Relaxed structures from a DFT study of Au on Ge's site at the 30° Shockley partial in Ge (Fd-3m)

They can include metastable forms and reference structures, such as a clean host or a free molecule. Learned potentials proposed many of the starting structures, and made any amorphous part.

The defect in the perfect supercell (AuGe575, charge +2, net moment 1 μB), relaxed in r2SCAN:
576
Lattice="20.8635 -19.6703 0 20.8635 19.6703 0 0 0 16.0607" pbc="T T T"
Ge 20.862 -17.212 0
Ge 23.182 -16.394 0
Ge 16.228 -13.93 -0.001
Ge 23.178 -13.936 0.001
Ge 18.547 -13.113 0
Ge 25.498 -13.118 0.003
Ge 11.592 -10.654 -0.002
Ge 18.545 -10.654 0
Ge 25.491 -10.66 0.004
Ge 13.909 -9.835 -0.001
Ge 20.864 -9.834 0.002
Ge 27.813 -9.84 0.007
Ge 13.91 -7.375 -0.001
Ge 20.862 -7.376 0.001
Ge 27.791 -7.384 0.013
Ge 9.273 -6.557 -0.001
Ge 16.227 -6.556 0
Ge 23.181 -6.555 0.003
Ge 30.115 -6.56 0.019
Ge 9.273 -4.098 0
Ge 16.227 -4.097 0
Ge 23.18 -4.097 0.001
Ge 30.135 -4.1 0.002
Ge 4.637 -3.279 -0.002
Ge 11.591 -3.28 0
Ge 18.545 -3.278 0
Ge 25.498 -3.277 0.001
Ge 4.635 -0.821 0
Ge 11.59 -0.819 0.001
Ge 18.546 -0.819 0
Ge 25.499 -0.819 0
Ge 39.408 -0.819 -0.002
Ge 0.001 -0.001 -0.001
Ge 6.954 -0.003 0
Ge 13.908 -0.002 0
Ge 20.863 0.001 0
Ge 27.816 0 0
Ge 6.952 2.456 0.002
Ge 13.909 2.459 0.001
Ge 20.864 2.459 0
Ge 27.817 2.459 -0.001
Ge 9.271 3.272 0.002
Ge 16.226 3.277 -0.001
Ge 23.181 3.279 -0.001
Ge 30.134 3.277 -0.001
Ge 37.093 3.279 -0.001
Ge 9.269 5.732 0.004
Ge 16.228 5.739 -0.001
Ge 23.182 5.737 -0.001
Ge 11.588 6.546 0.004
Ge 18.546 6.557 -0.001
Ge 25.499 6.557 -0.001
Ge 32.454 6.556 -0.001
Ge 11.588 9.009 0.007
Ge 25.5 9.015 -0.001
Ge 13.908 9.822 0.009
Ge 13.883 12.278 0.027
Ge 27.819 12.293 -0.001
Ge 19.705 -16.392 2.008
Ge 19.704 -13.933 2.008
Ge 26.657 -13.937 2.011
Ge 15.069 -13.113 2.007
Ge 22.022 -13.114 2.009
Ge 15.069 -10.653 2.007
Ge 22.019 -10.657 2.009
Ge 28.975 -10.659 2.014
Ge 10.432 -9.836 2.006
Ge 17.387 -9.834 2.008
Ge 24.338 -9.836 2.012
Ge 10.433 -7.376 2.006
Ge 17.387 -7.375 2.008
Ge 24.331 -7.379 2.013
Ge 31.289 -7.377 2.02
Ge 12.751 -6.557 2.007
Ge 19.704 -6.555 2.009
Ge 26.646 -6.554 2.022
Ge 33.61 -6.563 2.025
Ge 5.795 -4.099 2.007
Ge 12.75 -4.097 2.008
Ge 19.704 -4.096 2.009
Ge 26.657 -4.098 2.01
Ge 33.612 -4.101 2.003
Ge 8.114 -3.28 2.007
Ge 15.068 -3.279 2.007
Ge 22.022 -3.277 2.008
Ge 28.975 -3.278 2.01
Ge 35.929 -3.28 2.003
Ge 1.158 -0.82 2.007
Ge 8.112 -0.821 2.008
Ge 15.068 -0.819 2.008
Ge 22.022 -0.819 2.008
Ge 28.976 -0.819 2.008
Ge 35.933 -0.819 2.007
Ge 3.477 -0.001 2.007
Ge 10.431 -0.003 2.008
Ge 17.385 0 2.007
Ge 24.34 0.001 2.007
Ge 31.292 0 2.009
Ge 38.25 0.001 2.006
Ge 3.476 2.457 2.008
Ge 10.43 2.456 2.01
Ge 17.387 2.459 2.007
Ge 24.34 2.459 2.007
Ge 31.297 2.463 2.005
Ge 38.251 2.46 2.007
Ge 5.794 3.275 2.009
Ge 12.748 3.272 2.009
Ge 19.704 3.278 2.007
Ge 26.658 3.278 2.007
Ge 33.614 3.279 2.007
Ge 12.749 5.732 2.013
Ge 19.706 5.737 2.006
Ge 26.659 5.737 2.007
Ge 33.615 5.74 2.006
Ge 15.067 6.544 2.009
Ge 8.111 6.553 2.011
Ge 22.023 6.557 2.007
Ge 28.976 6.556 2.006
Ge 15.074 9.004 2.023
Ge 22.024 9.015 2.005
Ge 28.978 9.015 2.006
Ge 10.429 9.833 2.012
Ge 17.386 9.834 2.005
Ge 24.341 9.835 2.006
Ge 17.382 12.291 2.006
Ge 24.341 12.293 2.005
Ge 19.704 13.117 2
Ge 26.66 13.114 2.005
Ge 19.703 15.573 2.005
Ge 22.023 16.393 2.005
Ge 20.864 -17.211 4.015
Ge 23.181 -16.393 4.016
Ge 16.228 -13.932 4.015
Ge 23.181 -13.935 4.016
Ge 18.546 -13.113 4.015
Ge 25.498 -13.116 4.017
Ge 11.592 -10.653 4.014
Ge 18.545 -10.655 4.016
Ge 25.498 -10.658 4.018
Ge 13.91 -9.834 4.014
Ge 20.863 -9.835 4.017
Ge 27.815 -9.837 4.019
Ge 13.91 -7.375 4.015
Ge 20.861 -7.377 4.018
Ge 27.813 -7.379 4.022
Ge 9.273 -6.557 4.013
Ge 16.228 -6.556 4.016
Ge 23.177 -6.554 4.021
Ge 30.129 -6.557 4.027
Ge 9.272 -4.099 4.015
Ge 16.227 -4.096 4.016
Ge 23.181 -4.098 4.017
Ge 30.135 -4.099 4.017
Ge 37.091 -4.095 4.012
Ge 4.637 -3.278 4.013
Ge 11.591 -3.28 4.015
Ge 18.544 -3.277 4.016
Ge 25.498 -3.276 4.017
Ge 32.452 -3.277 4.011
Ge 4.636 -0.821 4.015
Ge 11.59 -0.821 4.016
Ge 18.545 -0.818 4.016
Ge 25.499 -0.819 4.016
Ge 32.455 -0.818 4.013
Ge 39.41 -0.818 4.013
Ge 0 0.001 4.014
Ge 6.954 -0.002 4.015
Ge 13.908 -0.003 4.016
Ge 20.863 0.001 4.015
Ge 27.816 0 4.016
Ge 34.773 0.001 4.013
Ge 6.953 2.456 4.017
Ge 13.909 2.457 4.018
Ge 20.864 2.459 4.015
Ge 27.818 2.459 4.014
Ge 34.774 2.46 4.014
Ge 9.271 3.275 4.017
Ge 16.226 3.273 4.015
Ge 23.181 3.279 4.015
Ge 30.135 3.278 4.014
Ge 37.091 3.28 4.014
Ge 9.271 5.734 4.018
Ge 16.23 5.732 4.019
Ge 23.182 5.737 4.014
Ge 30.138 5.738 4.013
Ge 11.589 6.553 4.018
Ge 18.545 6.555 4.013
Ge 25.5 6.556 4.014
Ge 32.455 6.557 4.014
Ge 11.588 9.012 4.02
Ge 18.548 9.014 4.016
Ge 25.501 9.014 4.013
Ge 13.906 9.831 4.019
Ge 20.865 9.836 4.013
Ge 27.818 9.834 4.013
Ge 13.915 12.287 4.032
Ge 20.863 12.292 4.012
Ge 27.82 12.292 4.013
Ge 16.226 13.115 4.01
Ge 23.183 13.116 4.01
Ge 23.181 15.573 4.013
Ge 18.546 16.393 4.012
Ge 19.705 -16.391 6.022
Ge 19.705 -13.933 6.022
Ge 26.659 -13.935 6.024
Ge 15.069 -13.112 6.021
Ge 22.023 -13.114 6.023
Ge 15.069 -10.653 6.022
Ge 22.022 -10.656 6.024
Ge 28.976 -10.656 6.026
Ge 10.432 -9.836 6.021
Ge 17.387 -9.833 6.023
Ge 24.34 -9.836 6.025
Ge 10.432 -7.376 6.022
Ge 17.387 -7.376 6.025
Ge 24.339 -7.379 6.026
Ge 31.294 -7.378 6.031
Ge 12.75 -6.557 6.022
Ge 19.704 -6.554 6.026
Ge 26.656 -6.556 6.028
Ge 33.608 -6.553 6.021
Ge 5.795 -4.099 6.021
Ge 12.749 -4.098 6.023
Ge 19.704 -4.096 6.024
Ge 26.658 -4.098 6.024
Ge 33.614 -4.096 6.018
Ge 8.114 -3.279 6.022
Ge 15.067 -3.279 6.023
Ge 22.022 -3.276 6.023
Ge 28.976 -3.278 6.024
Ge 35.932 -3.277 6.019
Ge 1.16 -0.818 6.021
Ge 8.113 -0.821 6.023
Ge 15.067 -0.819 6.024
Ge 22.022 -0.819 6.023
Ge 28.977 -0.819 6.023
Ge 35.933 -0.818 6.02
Ge 3.478 0.001 6.022
Ge 10.431 -0.002 6.023
Ge 17.385 -0.001 6.024
Ge 24.34 0.001 6.023
Ge 31.293 0.002 6.019
Ge 38.25 0.001 6.021
Ge 3.478 2.458 6.022
Ge 10.431 2.456 6.024
Ge 17.387 2.459 6.024
Ge 24.34 2.459 6.022
Ge 31.297 2.461 6.021
Ge 38.251 2.46 6.021
Ge 5.795 3.277 6.024
Ge 12.748 3.275 6.024
Ge 19.704 3.278 6.022
Ge 26.658 3.278 6.022
Ge 33.614 3.28 6.02
Ge 12.749 5.734 6.026
Ge 19.706 5.736 6.022
Ge 26.659 5.736 6.022
Ge 33.615 5.739 6.021
Ge 8.113 6.555 6.025
Ge 15.067 6.551 6.023
Ge 22.023 6.557 6.021
Ge 28.977 6.556 6.02
Ge 15.072 9.009 6.026
Ge 22.024 9.014 6.021
Ge 28.978 9.015 6.021
Ge 10.431 9.834 6.027
Ge 17.386 9.835 6.021
Ge 24.342 9.835 6.021
Ge 17.393 12.293 6.017
Ge 24.343 12.292 6.018
Ge 19.709 13.117 6.018
Ge 26.66 13.114 6.019
Ge 19.707 15.575 6.019
Ge 22.024 16.394 6.021
Ge 20.865 -17.21 8.029
Ge 23.183 -16.391 8.03
Ge 16.229 -13.931 8.029
Ge 23.182 -13.934 8.03
Ge 18.547 -13.112 8.029
Ge 25.5 -13.114 8.031
Ge 11.592 -10.653 8.03
Ge 18.546 -10.654 8.03
Ge 25.5 -10.657 8.031
Ge 13.91 -9.835 8.029
Ge 20.865 -9.834 8.03
Ge 27.818 -9.836 8.033
Ge 13.909 -7.376 8.031
Ge 20.864 -7.377 8.034
Ge 27.818 -7.378 8.035
Ge 9.271 -6.558 8.029
Ge 16.226 -6.556 8.031
Ge 23.183 -6.554 8.033
Ge 30.136 -6.556 8.038
Ge 9.272 -4.099 8.03
Ge 16.227 -4.097 8.031
Ge 23.181 -4.098 8.032
Ge 30.137 -4.098 8.032
Ge 37.093 -4.095 8.026
Ge 4.638 -3.277 8.029
Ge 11.59 -3.28 8.03
Ge 18.544 -3.277 8.031
Ge 25.499 -3.277 8.03
Ge 32.453 -3.274 8.023
Ge 4.637 -0.819 8.029
Ge 11.589 -0.82 8.031
Ge 18.545 -0.818 8.032
Ge 25.499 -0.819 8.031
Ge 32.456 -0.815 8.026
Ge 39.411 -0.817 8.027
Ge 0.002 0.002 8.028
Ge 6.955 -0.001 8.03
Ge 13.907 -0.002 8.032
Ge 20.863 0.001 8.03
Ge 27.816 0 8.029
Ge 34.773 0.003 8.026
Ge 6.955 2.458 8.031
Ge 13.908 2.458 8.032
Ge 20.864 2.459 8.031
Ge 27.818 2.459 8.03
Ge 34.775 2.462 8.027
Ge 9.272 3.277 8.031
Ge 16.226 3.275 8.032
Ge 23.181 3.279 8.03
Ge 30.134 3.28 8.026
Ge 37.092 3.281 8.028
Ge 9.273 5.736 8.032
Ge 16.23 5.736 8.03
Ge 23.182 5.736 8.03
Ge 30.137 5.74 8.029
Ge 11.59 6.555 8.033
Ge 18.546 6.555 8.029
Ge 25.5 6.556 8.029
Ge 32.455 6.557 8.028
Ge 11.591 9.014 8.034
Ge 18.549 9.013 8.027
Ge 25.5 9.014 8.029
Ge 13.909 9.834 8.031
Ge 20.866 9.836 8.028
Ge 27.818 9.834 8.028
Ge 13.918 12.291 8.013
Ge 20.874 12.293 8.021
Ge 27.817 12.292 8.029
Ge 16.231 13.116 8.022
Ge 23.189 13.116 8.025
Ge 23.184 15.573 8.027
Ge 18.548 16.394 8.027
Ge 19.707 -16.39 10.036
Ge 19.706 -13.932 10.037
Ge 26.659 -13.934 10.038
Ge 15.07 -13.113 10.036
Ge 22.025 -13.113 10.037
Ge 15.069 -10.653 10.037
Ge 22.022 -10.655 10.039
Ge 28.979 -10.656 10.04
Ge 10.431 -9.836 10.037
Ge 17.387 -9.834 10.037
Ge 24.342 -9.835 10.038
Ge 10.431 -7.376 10.037
Ge 17.386 -7.376 10.039
Ge 24.341 -7.379 10.043
Ge 31.303 -7.374 10.047
Ge 12.749 -6.557 10.037
Ge 19.704 -6.555 10.039
Ge 26.662 -6.554 10.04
Ge 33.623 -6.557 10.019
Ge 5.796 -4.098 10.036
Ge 12.749 -4.098 10.038
Ge 19.704 -4.097 10.039
Ge 26.658 -4.098 10.04
Ge 33.614 -4.096 10.031
Ge 8.113 -3.279 10.038
Ge 15.067 -3.279 10.039
Ge 22.022 -3.277 10.038
Ge 28.977 -3.278 10.038
Ge 35.933 -3.277 10.034
Ge 1.162 -0.817 10.035
Ge 8.113 -0.82 10.038
Ge 15.067 -0.819 10.039
Ge 22.022 -0.819 10.038
Ge 28.977 -0.818 10.038
Ge 35.935 -0.817 10.033
Ge 3.48 0.001 10.037
Ge 10.431 -0.002 10.039
Ge 17.385 0 10.039
Ge 24.34 0.001 10.038
Ge 31.291 0.006 10.028
Ge 38.252 0.003 10.034
Ge 3.478 2.459 10.037
Ge 10.431 2.458 10.039
Ge 17.387 2.459 10.039
Ge 24.34 2.459 10.038
Ge 31.296 2.467 10.036
Ge 38.253 2.462 10.034
Ge 5.796 3.278 10.038
Ge 12.749 3.276 10.04
Ge 19.704 3.278 10.037
Ge 26.658 3.279 10.037
Ge 33.614 3.28 10.033
Ge 12.75 5.738 10.04
Ge 19.706 5.737 10.038
Ge 26.658 5.737 10.037
Ge 33.615 5.741 10.036
Ge 8.114 6.555 10.039
Ge 15.067 6.552 10.039
Ge 22.023 6.557 10.037
Ge 28.976 6.556 10.036
Ge 15.073 9.015 10.034
Ge 22.024 9.015 10.037
Ge 28.977 9.015 10.037
Ge 10.433 9.836 10.041
Ge 17.389 9.836 10.035
Ge 24.341 9.835 10.036
Ge 17.408 12.292 10.016
Ge 24.341 12.293 10.036
Ge 19.721 13.118 10.028
Ge 26.659 13.113 10.037
Ge 19.71 15.575 10.033
Ge 22.028 16.395 10.035
Ge 20.865 -17.209 12.044
Ge 23.185 -16.391 12.045
Ge 16.229 -13.929 12.044
Ge 23.181 -13.932 12.046
Ge 18.548 -13.112 12.044
Ge 25.502 -13.115 12.046
Ge 11.591 -10.654 12.045
Ge 18.545 -10.653 12.046
Ge 25.496 -10.657 12.047
Ge 13.909 -9.836 12.044
Ge 20.865 -9.834 12.046
Ge 27.82 -9.837 12.047
Ge 13.909 -7.376 12.045
Ge 20.862 -7.376 12.047
Ge 9.272 -6.558 12.045
Ge 16.227 -6.556 12.046
Ge 23.181 -6.555 12.046
Ge 9.272 -4.098 12.045
Ge 16.227 -4.097 12.046
Ge 23.181 -4.097 12.046
Ge 30.139 -4.098 12.049
Ge 37.096 -4.096 12.039
Ge 4.638 -3.278 12.044
Ge 11.59 -3.28 12.046
Ge 18.544 -3.278 12.046
Ge 25.499 -3.278 12.046
Ge 32.454 -3.269 12.034
Ge 4.637 -0.82 12.044
Ge 11.59 -0.82 12.046
Ge 18.545 -0.818 12.046
Ge 25.499 -0.82 12.045
Ge 32.455 -0.799 12.039
Ge 39.413 -0.815 12.042
Ge 0.005 0.003 12.043
Ge 6.955 -0.001 12.046
Ge 13.908 -0.002 12.047
Ge 20.863 0.001 12.045
Ge 27.817 0 12.045
Ge 34.775 0.004 12.039
Ge 6.954 2.459 12.046
Ge 13.909 2.459 12.047
Ge 20.864 2.459 12.046
Ge 27.817 2.459 12.045
Ge 34.775 2.468 12.042
Ge 9.273 3.276 12.047
Ge 16.226 3.277 12.046
Ge 23.181 3.279 12.045
Ge 30.134 3.277 12.043
Ge 37.094 3.28 12.042
Ge 9.273 5.738 12.047
Ge 16.228 5.739 12.046
Ge 23.182 5.737 12.045
Ge 30.136 5.739 12.045
Ge 11.591 6.557 12.049
Ge 18.546 6.557 12.045
Ge 25.499 6.557 12.044
Ge 32.454 6.556 12.043
Ge 18.547 9.016 12.045
Ge 25.5 9.015 12.045
Ge 20.864 9.836 12.043
Ge 27.817 9.835 12.044
Ge 13.911 9.851 12.044
Ge 13.926 12.318 12.02
Ge 20.864 12.294 12.043
Ge 27.818 12.293 12.044
Ge 16.245 13.114 12.022
Ge 23.183 13.115 12.044
Ge 23.182 15.573 12.043
Ge 18.552 16.397 12.04
Ge 27.816 -7.38 12.054
Ge 30.153 -6.558 12.062
Ge 11.594 9.024 12.05
Au 33.617 -6.561 14.045
Ge 33.615 -4.079 14.035
Ge 35.934 -3.274 14.044
Ge 35.935 -0.802 14.048
Ge 38.259 0.005 14.05
Ge 17.378 12.296 14.046
Ge 19.702 13.115 14.05
Ge 19.703 15.573 14.049
Ge 19.709 -16.39 14.052
Ge 19.704 -13.93 14.053
Ge 26.653 -13.937 14.055
Ge 15.069 -13.114 14.052
Ge 22.025 -13.114 14.054
Ge 15.068 -10.653 14.053
Ge 22.02 -10.655 14.054
Ge 28.962 -10.663 14.059
Ge 10.431 -9.836 14.052
Ge 17.387 -9.835 14.053
Ge 24.342 -9.835 14.055
Ge 10.432 -7.376 14.052
Ge 17.386 -7.376 14.053
Ge 24.336 -7.378 14.055
Ge 31.278 -7.385 14.094
Ge 12.75 -6.557 14.053
Ge 19.704 -6.555 14.054
Ge 26.659 -6.556 14.058
Ge 5.796 -4.098 14.052
Ge 12.75 -4.097 14.053
Ge 19.704 -4.097 14.054
Ge 26.658 -4.097 14.055
Ge 8.114 -3.279 14.053
Ge 15.067 -3.279 14.053
Ge 22.021 -3.277 14.053
Ge 28.977 -3.28 14.055
Ge 1.159 -0.819 14.052
Ge 8.113 -0.82 14.053
Ge 15.068 -0.819 14.054
Ge 22.022 -0.819 14.053
Ge 28.975 -0.82 14.053
Ge 3.479 -0.001 14.052
Ge 10.431 -0.002 14.054
Ge 17.385 0 14.053
Ge 24.34 0 14.053
Ge 31.293 -0.002 14.051
Ge 3.476 2.458 14.053
Ge 10.431 2.458 14.055
Ge 17.387 2.46 14.054
Ge 24.34 2.459 14.053
Ge 31.295 2.463 14.052
Ge 38.251 2.467 14.051
Ge 5.796 3.273 14.054
Ge 12.749 3.276 14.054
Ge 19.704 3.279 14.053
Ge 26.658 3.279 14.052
Ge 33.614 3.277 14.051
Ge 12.75 5.739 14.056
Ge 19.705 5.737 14.053
Ge 26.658 5.737 14.052
Ge 33.614 5.74 14.052
Ge 8.113 6.545 14.056
Ge 15.066 6.558 14.053
Ge 22.023 6.557 14.052
Ge 28.976 6.556 14.052
Ge 15.065 9.024 14.052
Ge 22.023 9.015 14.052
Ge 28.977 9.015 14.052
Ge 10.428 9.827 14.061
Ge 17.385 9.837 14.051
Ge 24.341 9.835 14.052
Ge 24.341 12.293 14.051
Ge 26.659 13.113 14.052
Ge 22.024 16.393 14.051
Ge 32.457 -3.286 16.05
Ge 16.206 13.11 16.049
Ge 37.084 -4.1 16.056
Ge 32.455 -0.811 16.059
Ge 34.774 -0.001 16.059
Ge 34.774 2.464 16.059
Ge 30.137 5.739 16.059
Ge 18.546 9.015 16.058
Ge 20.863 9.836 16.059
Ge 27.818 9.834 16.059
Ge 20.863 12.294 16.057
Ge 23.183 13.115 16.058
Ge 23.181 15.572 16.059
Ge 18.545 16.391 16.056
